Computed values

Calculations on Hf2Ir2Co2InAl in No. 115 with MS0 yield an average DOS within approximately ±0.2 eV of the Fermi level of 0.258 states/eV per atom, a spin polarization near the Fermi level of 96.30 % and a highest spin magnetic moment among all atomic sites of 1.369 Bohr magnetons.

With evGW0@r²SCAN, we obtain for Be2HgZn2Te5 in I-4m2 a theoretical band gap of 2.24 eV.

Calculations on Ta3Ir3Ge2Si in P-62m with HSE (remark: doubtful: the average over energy may be far from the value at the Fermi level itself, and can even change the other way) yield an average DOS within approximately ±0.2 eV of the Fermi level of 0.478 states/eV per atom.

Calculations on Cr2GaN in No. 166 with r²SCAN yield a mean atomic volume of 11.7 Å³ per atom.

With SevenNet-l3i5 (machine-learned potential), we obtain for MgHfNi4 in F-43m a longitudinal acoustic velocity (polycrystalline average) of 5.318 km/s, a shear sound speed (polycrystalline) of 2.506 km/s and a θD from elastic constants of 354.7 K.

Calculations on Sn6SSe4Te in No. 156 with r²SCAN yield an E_form of -0.38 eV atom⁻¹.

With r²SCAN, we obtain for BaScB2O6 in No. 148 a mean atomic volume of 13.1 Å³ per atom.

With GGA-PBEsol, we obtain for Mg2BeHg9S6Te6 in Cm a mean atomic volume of 28.3 Å³ per atom.

Calculations on Cd3Zn5Se4Te4 in No. 160 with r²SCAN yield a mean atomic volume of 27.9 Å³ per atom.

With GGA-PBEsol, we obtain for Hg2Zn4S2Te3Se in No. 8 an E_form of -0.38 eV atom⁻¹.

With optB88-vdW, we obtain for scheelite-type BaWO4 in No. 88 (+6.75% shear, axes [001] and [110]) (remark: doubtful) an electron effective mass m* of 1.55 mₑ.

Calculations on Zr2W3Cr in No. 166 with GGA-PBEsol yield a mean atomic volume of 17.2 Å³ per atom.